Computed values

When a sheet of NbMoS3Se in Pm (2 layers) is calculated with HSE06+D3(BJ), the DOS within ~0.2 eV of EF is 0.337 states/eV per atom. We ran DFT (PBEsol) on a neutral Al-on-Ni antisite (4-fold site) in tetragonal Al2Ni2Y in I4/mmm, no. 139 (cell size N_atoms = 30) and found that its DOS within ~0.4 eV of EF is 0.683 states/eV per atom. When a trigonal AgYS2(11-20) slab in P3m1, no. 156 (film 10.0 angstroms in thickness) is calculated with r2SCAN meta-GGA, the surface formation energy is 0.67 J m-2. When the (001) surface of InGa2AlO6 in C2/c (10.4 Å film) is calculated with r2SCAN meta-GGA, the E_vac − E_CBM is 4.77 eV. We ran DFT-LDA on tetragonal Ga2MgSiN4 in I-42m, no. 121 (remark: doubtful: it includes the strain energy of another functional's geometry) and found that its E_form is -1.14 eV per atom. We ran HSE06 hybrid DFT on orthorhombic NiCo3 in Pmmn, no. 59 and found that its computed band-gap energy is 0.00 eV. We ran BLYP on the (110) surface of Nb2WCrC2 in P4mm (11.1 Å film) (remark: doubtful: it includes the strain energy of another functional's geometry) and found that its surface formation energy is 1.70 J m-2. We ran r2SCAN meta-GGA on tetragonal TiRb2Cl4Br2 in I4/mmm, no. 139 and found that its E_form is -2.02 eV per atom.